{"compound": "In-Zn-O in the amorphous phase (In:Zn at. ratio 2:1)", "system": "Zn atom (bonded to 3 O; to 4 O without the defect; 2.56 Å from the defect) at an O vacancy holding one H (charge +1; as H on metal; the missing O was bonded to 2 In and 2 Zn; nearest metals In at 2.1 Å, Zn at 2.2 Å, Zn at 2.6 Å, In at 2.6 Å and Zn at 3.3 Å)", "method": "r2SCAN", "remark": "not checked against measurements; a learned potential made the glass; without the cell's charged background, about 0.2 eV higher per unit of positive charge; with the core hole its sign may differ", "initial-state contribution to the Zn 1s binding energy shift from the average over Zn atoms in the defect-free film [eV]": 0.70, "ΔEB(Zn 1s, initial state) with respect to the same site in the defect-free cell [eV]": 0.78}
{"compound": "InF3(01-12) facet", "system": "reaction In* + 3 F* + 2 CO(g) → In vacancy + InF3(CO)2(g) at a top In atom (originally bonded to 6 F), surface unit cell of 1.17 nm²", "method": "ωB97M-V//r2SCAN+rVV10", "remark": "not checked against measurements", "energy of the overall reaction per atom removed [eV]": 4.00}
{"compound": "TiN(100) surface carrying 5.6 adsorbed oxygen atoms per nm², with no adsorbates beforehand", "system": "reaction O(g) → O(surface), surface unit cell of 0.71 nm²", "method": "r2SCAN+rVV10", "remark": "not checked against measurements; a rebuilt layer, which a real surface needn't reach", "mean differential reaction energy over the range from zero to this coverage [eV]": -6.31}
{"compound": "InAs", "system": "F-on-As substitution, charge state 0, off-center F resembling a vacancy-interstitial pair, defect density 1e20 cm⁻³, RTA at 300 K", "method": "HSE06 (partly with r2SCAN force constants) + T-matrix and Boltzmann transport", "remark": "the same calculation in r2SCAN missed its lab check; rough, as a distortion around the defect is nearly unstable", "phonon frequency f_50 at 50% of the accumulated κph [THz]": 0.75, "phonon MFP Λ at κ_cum/κL = 50% [nm]": 380}
{"compound": "free pair of neutral helium and germanium atoms", "system": "different orbitals for different spins, lowest state found", "method": "scalar-relativistic r2SCAN", "expectation value of S² at a separation of 1.3 Å": 2.01, "expectation value of S² at a separation of 1.4 Å": 2.01, "expectation value of S² at a separation of 1.5 Å": 2.01, "expectation value of S² at a separation of 1.6 Å": 2.01, "expectation value of S² at a separation of 1.8 Å": 2.01, "expectation value of S² at a separation of 2 Å": 2.01}
{"compound": "amorphous In-Ga-Zn-O (In:Ga:Zn = 2:1:2)", "system": "Ga atom (bonded to 5 O; 3.25 Å from the defect) at an O vacancy holding one H (charge +1; as H on metal; the missing O was bonded to 1 In and 2 Ga; nearest metals Ga at 2.1 Å, Ga at 2.4 Å, In at 2.7 Å, Zn at 3.2 Å and Zn at 3.2 Å)", "method": "HSE06 on r2SCAN geometries", "remark": "such values missed their lab check; a learned potential made the glass", "⁷¹Ga quadrupolar coupling constant C_Q [MHz]": -29.3}
{"compound": "the reaction CH3CH(CH3)CH3* → CH3CH(CH2)CH3* + H* on Al/Ni-terminated NiAl(110)", "method": "harmonic transition-state theory on optB88-vdW//rev-vdW-DF2", "remark": "the same calculation in rev-vdW-DF2 missed its lab check on barriers", "log10 of the forward rate constant in s⁻¹ at 200 °C": -2.3, "log10 of the forward rate constant in s⁻¹ at 300 °C": 0.2, "log10 of the forward rate constant in s⁻¹ at 400 °C": 2.0, "log10 of the reverse reaction rate per site in s⁻¹ at unit coverages and 300 °C": 7.1, "log10 of the reactive sticking coefficient at 300 °C": -11.3}
{"compound": "I⁺ fragment ion production via e⁻ + AsI3 → AsI2 + I⁺ + 2e⁻ in the gas phase", "method": "r2SCAN-D4//ωB97X-D3(BJ)", "remark": "not checked against measurements", "thermochemical threshold at 0 K [eV]": 12.23}
{"compound": "free pair of neutral selenium and strontium atoms", "system": "different orbitals for different spins, lowest state found", "method": "scalar-relativistic CCSD(T)", "remark": "unlike r2SCAN's", "number of excess majority-spin electrons at a distance of 1.2 Å": 0.00, "number of excess majority-spin electrons at a distance of 1.3 Å": 0.00}
{"compound": "EtCp adsorbed on Ir(211)", "method": "RPBE//rev-vdW-DF2", "remark": "the same calculation in rev-vdW-DF2 missed its lab check", "formation energy ΔEf with respect to gaseous CH4 and H2 [eV]": 6.50}
{"compound": "reaction cyclo[CCCHCHCHCH]* → CCHCHCHCHC* on Si-terminated TiSi(210) (axes b < c < a)", "method": "harmonic transition-state theory on optB88-vdW//rev-vdW-DF2", "remark": "the same calculation in rev-vdW-DF2 missed its lab check on barriers", "log10 of the forward rate constant in s⁻¹ at 200 °C": 2.2, "log10 of the forward rate constant in s⁻¹ at 300 °C": 4.1, "log10 of the forward rate constant in s⁻¹ at 400 °C": 5.4, "log10 of the reverse rate constant in s⁻¹ at 300 °C": 4.1}
{"compound": "gaseous Rh(MeCp)(C2H4)", "system": "name: (ethylene)(methylcyclopentadienyl)rhodium", "method": "ωB97M-V//ωB97X-D3(BJ)", "E(triplet) − E(singlet) [eV]": 0.38}
{"compound": "CH3C adlayer on the Si-terminated NiSi2(111) surface", "system": "1.15 nm² surface supercell", "method": "rev-vdW-DF2", "remark": "the surface itself rearranges; lies above a mixture of thinner and denser layers in rev-vdW-DF2", "work function at an adsorbate density of 3.5 nm⁻² [eV]": 4.14, "mean Bader partial charge summed over each adsorbate, at 3.5 adsorbates per square nanometer [e]": -1.43}
{"compound": "hydroxylated monoclinic HfO2(-111) slab with a terminal OH density of 2.3 nm⁻² and a bridging OH density of 2.3 nm⁻²", "system": "reaction O-H* + SiMe3(NMe2) → O-SiMe3* + HNMe2 (SiMe3(NMe2) = (dimethylamino)trimethylsilane), 1.31 nm² surface unit cell", "method": "optB88-vdW//r2SCAN+rVV10", "remark": "r2SCAN+rVV10 missed its lab check on barriers; the adsorbed and transition states count from slightly different forms of the surface; the reference surface relaxed to a lower form", "activation barrier relative to the adsorbed state [eV]": 0.79}
{"compound": "the aqueous oxidation of the Si-Si bond of Si(SiH3)F2-SiH3 (a cluster model of silicon) by peracetic acid", "system": "3 further explicit waters, etchant at 1 mol/L, multistep oxidation", "method": "ωB97M-V/C-PCM//B3LYP-D4", "remark": "this method missed its lab check", "Gibbs free energy barrier at 25 °C (largest rise from the reactants or any preceding minimum) [kJ/mol]": 72.2, "log10 of the reaction rate per bond in 1/s from the Eyring equation at 25 °C with 1 M etchant": 0.2}
{"compound": "reaction Si(OH)(CH3)(SiH3)2 + H2O2 → Si(OH)(CH3)(SiH3)(OSiH3) + H2O in aqueous solution", "system": "pure water as a continuum only, non-dissociated solutes at 1 mol/L", "method": "PBE0-D3(BJ)/SMD//B3LYP-D4", "remark": "checked against only a few measurements", "ΔG at 25 °C [kJ/mol]": -507.0}
{"compound": "Mg substitutional at the Ga site of freestanding single-layer GaS", "method": "HSE06", "remark": "not checked against measurements", "formation energy when neutral (from hcp Mg and solid Ga) [eV]": 0.22}
{"compound": "the gas-phase protolysis Zn(CH3)2 + N2H4 → Zn(NH2NH)(CH3) + CH4", "method": "ωB97X-D3(BJ)", "d(Zn-C) for the reacting bond of reactant 1 [Å]": 1.94, "MBO(Zn–C) for the reacting bond in the first reactant": 1.01, "Zn Hirshfeld charge (first reactant) [e]": 0.48, "reacting H-N bond distance in reactant 2 [Å]": 1.02, "Mayer bond order (MBO) of the reactive H–N bond in the second reactant": 0.99}
{"compound": "conversion of [LaF(H2O)8]²⁺ to [LaF2(H2O)6]⁺ in water by uptake of one F⁻ ion and loss of 2 H2O", "method": "LC-ωPBE-D3(BJ)/SMD//B3LYP-D4 with no outer waters", "remark": "the same calculation in ωB97M-V/SMD missed its lab check; the method's mean absolute error on like measurements is 8.8 log units", "base-10 logarithm of the binding constant K at 25 °C": 14.3}
{"compound": "the gas-phase dissociation Ir(CO)2 → Ir(CO) + CO", "method": "PBE0-D3(BJ)//ωB97X-D3(BJ)", "remark": "not checked against measurements", "energy required to break the bond at T = 0 K [eV]": 2.18}
{"compound": "the first intermediate in the aqueous cleavage of the Si-Ge bond of Si(OSiH3)2(GeH3)-GeH3 (a cluster model of SiGe under its native oxide) by OH⁻", "system": "3 further explicit waters, etchant at 1 mol/L, associative path; at this point: adduct", "method": "ωB97M-V/SMD//B3LYP-D4", "Wiberg bond order between the central Si and the leaving Ge": 0.65, "charge of the central Si in Knizia's intrinsic atomic orbital scheme [e]": 1.32, "IAO charge q(Ge) of the leaving atom [e]": -0.06}
{"compound": "BeRh", "space_group": "No. 221", "system": "structure optimized with r2SCAN", "method": "r2SCAN", "ρ₀ × λ, isotropic constant electron mean free path [×10⁻¹⁶ Ω m²]": 5.48}
{"compound": "cyclo[C(CHC)CH(O)CHCCHCH](ads) on Ru(10-11)", "method": "rev-vdW-DF2", "minimum adsorbate–surface C–Ru distance [Å]": 2.05, "minimum adsorbate–surface O–Ru distance [Å]": 1.97, "longest carbon-carbon bond length in the adsorbate [Å]": 1.54, "adsorbate C–O bond length [Å]": 1.42}
{"compound": "amorphous InGaZnO4 of low density (5.53 g/cm³)", "system": "O atom (bonded to 1 In, 1 Ga and 1 Zn at 1.83 to 2.14 Å), defect-free, quenched sample 8", "method": "r2SCAN", "remark": "such values missed their lab check; a learned potential made the glass", "¹⁷O quadrupolar coupling constant C_Q [MHz]": 5.33, "quadrupolar asymmetry parameter ηQ": 0.30}